- rutile SnO2 (space group P42/mnm), Tc on Sn's site, charge 0, spin 3/2, about D2h symmetry, nucleus: Sn with 6 O at 2.06 to 2.07 Å, 3.71 Å from the atom with the most spin, mean of 4 alike, the higher in isotropic coupling's size of 2 such: r2SCAN on HSE06 geometries (remark: the isotropic part lacks core polarization) isotropic ¹¹⁹Sn hyperfine coupling constant A_iso -43.6 MHz, axial component b of the tin-119 hyperfine tensor (A∥ = A_iso + 2b) -1.43 MHz